Simulation summary

compound & symmetry & functional & r2SCAN electronic dielectric constant \\
\hline
MgSiSbP & I212121 & r2SCAN meta-GGA & 9.60 \\
AlSr3Sb3 & Cmce & r2SCAN meta-GGA & 9.01 \\
NbO5As & P4/n & r2SCAN meta-GGA & 4.07 \\
Ca2P2Se6 & P21/c & r2SCAN meta-GGA & 6.13 \\
YInSe2 & R-3m & r2SCAN meta-GGA & 8.51 \\
LaMgGaO4 & Pnma & r2SCAN meta-GGA & 3.51 \\
langasite-type NbAl3Sr3Si2O14 & - & r2SCAN meta-GGA & 3.11 \\
Na2CN2 & C2/m & r2SCAN meta-GGA & 2.64 \\
Rb3MgH5 & I4/mcm & r2SCAN meta-GGA & 2.71 \\
RbLaSi(CN2)4 & I-4 & r2SCAN meta-GGA & 3.13 \\
chalcopyrite AlAgS2 & - & r2SCAN meta-GGA & 5.26 \\
AlAg2BS4 & I-4 & r2SCAN meta-GGA & 6.06 \\
K2C2O4 & Pbam & r2SCAN meta-GGA & 2.36 \\
pyrochlore La2Hf2O7 & Fd-3m & r2SCAN meta-GGA & 4.31 \\
In2PbK2O6 & C2/m & r2SCAN meta-GGA & 3.60 \\
AlMg2AsN4 & Pmn21 & r2SCAN meta-GGA & 4.35 \\
Al2Cu2TeSe3 & C2 & r2SCAN meta-GGA & 7.42 \\
LiBC4N4 & P-43m & r2SCAN meta-GGA & 2.16 \\
pyrite-type GeN2 & Pa-3 & r2SCAN meta-GGA & 6.76 \\
chalcopyrite GaLiTe2 & I-42d & r2SCAN meta-GGA & 6.66 \\
Ta4Li2O11 & R-3c & r2SCAN meta-GGA & 4.69 \\
TiSrN2 & P4/nmm & r2SCAN meta-GGA & 7.23 \\
SrPo & Fm-3m & r2SCAN meta-GGA & 6.10 \\
GaZnAgS3 & Cm & r2SCAN meta-GGA & 6.04 \\